Mg2Ni3O8 (space group C2/m, #12), Co_Ni (site 1 of 2), 1 in 6
functional: r²SCAN+rVV10
net spin moment of the cell: 1 μB
largest spin moment on one atom: 0.848 μB

Ag2AuGaF6(010) surface (space group C2/m, #12), 12.8 Å film
functional: HISS
computed smallest direct gap: 3.975 eV

chalcopyrite silver aluminum ditelluride, Re_Ag, 1 in 8
functional: MACE-MPA-0 (machine-learned potential)
substitution energy: 4.11 eV

YAsSe(010) surface (space group Pnma, #62), 7.7 Å film
functional: DFT (PBEsol)
ionization potential: 4.94 eV

MgLaRu(10-10) surface (space group P-62m, #189), 18.8 Å film
functional: r2SCAN meta-GGA
work function: 2.74 eV

TaNbGe(001) surface (space group Pnma, #62), 16.9 Å film
functional: HSE06 hybrid DFT
work function: 4.22 eV

Mg2Al2Te2Se3 (space group C2/m, #12)
functional: BEEF-vdW
volume: 27.1 Å³/atom

CaMgP2Se6, Mg_P× in a sheet, 30-atom cell
functional: r2SCAN meta-GGA
remark: doubtful: the moment doesn't fit the electron count, so bands are partly filled on this k-mesh
net spin moment of the cell: 2 μB
largest spin moment on one atom: 0.147 μB